Computed values

At the RPBE on r²SCAN+rVV10 geometries level, (0001)-oriented wurtzite Al0.67Sc0.33N between short-circuited titanium-terminated TiN(111) electrodes (8 cation planes thick, ordered alloy with zigzag chains of the rarer cation, rock-salt TiN strained to fit the film, abrupt single-domain model, with Hf in place of all the outermost cations at its top interface, polarized toward the top interface) (remark: the same calculation in HSE06 missed its lab check; the electrode is strained by up to 5.6%) shows a conduction-band offset from the electrode Fermi level (P away from the interface) of 0.43 eV, an n-type Schottky barrier with polarisation pointing towards the interface of 0.79 eV, an EF − EV at the interface that the polarisation points away from of 2.48 eV and a hole barrier height for polarization directed toward the interface of 2.12 eV.

According to spin-polarized r²SCAN+rVV10 on geometries relaxed without spin, an orthorhombic (Pca2_1) Hf0.5Zr0.5O2(001) ferroelectric capacitor with Ti-terminated TiN(111) electrodes at zero bias (8 cation planes (ordered alloy), rock-salt TiN under strain to fit the film, abrupt single-domain interfaces, polarization taken relative to cubic fluorite, Mo for the metal of the electrode's first plane at the top interface, polarized away from the top interface) (remark: the same calculation in HSE06 missed its lab check; the film became distorted at an interface) has a conduction-band offset from the electrode Fermi level (P away from the interface) of 1.36 eV, an n-type Schottky barrier with polarisation pointing towards the interface of 0.39 eV, an EF − EV at the interface that the polarisation points away from of 3.21 eV and a hole barrier height for polarization directed toward the interface of 4.18 eV.

At the LDA on r²SCAN+rVV10 geometries level, a short-circuited Pt(110)/Hf0.5Zr0.5O2(100)/Pt(110) capacitor with a tetragonal (P42/nmc) film (8 cation planes thick, ordered alloy, clamped to the polar phase's lattice, pseudocubic indices, fourfold axis in the plane along the polar phase's long axis, fcc Pt strained to fit the film, abrupt single-domain model) (remark: the same calculation in HSE06 missed its lab check; the electrode is strained by up to 5.7%; an electrode reconstructed) shows a (φn,top + φn,bottom)/2 of 1.85 eV and a hole injection barrier averaged over the top and bottom electrodes of 2.26 eV.

According to r²SCAN+rVV10, an orthorhombic (Pca2_1) HfO2(001) ferroelectric capacitor with Ti-terminated TiN(111) electrodes at zero bias (8 cation planes thick, rock-salt TiN strained to fit the film, abrupt single-domain model, polarization counted from cubic fluorite, with 1/2 O removed for each outermost cation at its top interface, polarized toward the top interface) (remark: the same calculation in HSE06 missed its lab check; electrons in the film probably pin an interface's barrier) has a conduction-band offset from the electrode Fermi level (P away from the interface) of 1.01 eV, an n-type Schottky barrier with polarisation pointing towards the interface of 0.35 eV, an EF − EV at the interface that the polarisation points away from of 3.92 eV and a hole barrier height for polarization directed toward the interface of 4.58 eV.